[r2SCAN+U] F11 Fe1 Na1 Zr2 (space group C2/m): theoretical density = 3.60 g/cm3
[DFT-r2SCAN] Sr2ZnReO6 (space group I4/m): theoretical density = 7.01 g/cm3
[DFT-r2SCAN] Ba3 Ir1 O6 (space group Fm-3m): theoretical density = 6.82 g/cm3
[DFT-r2SCAN] Ca1 Sr5 (space group Pmmn): theoretical density = 2.43 g/cm3
[r2SCAN+U] NiMn2(PO4)3 (space group C2) (remark: elastically unstable): theoretical density = 3.61 g/cm3
[DFT-r2SCAN] FeCo6Ga (space group P-6m2): theoretical density = 8.88 g/cm3
[DFT-r2SCAN] Ge1 Pt3 Si4 Sr2 (space group P-4m2): theoretical density = 8.43 g/cm3
[DFT-r2SCAN] B2 Mg1 O6 Sr2 (space group R-3m): theoretical density = 4.25 g/cm3
[DFT-r2SCAN] Y2BiF11 (space group Ibam): theoretical density = 4.56 g/cm3
[DFT-r2SCAN] F4 O1 Rb2 S1 (space group Cmcm) (remark: elastically unstable): theoretical density = 3.51 g/cm3
[DFT-r2SCAN] Ir1 Mg1 P1 (space group P-62m): theoretical density = 9.40 g/cm3
[r2SCAN+rVV10] C8H16HgMnN12S8 (space group I-4): theoretical density = 2.19 g/cm3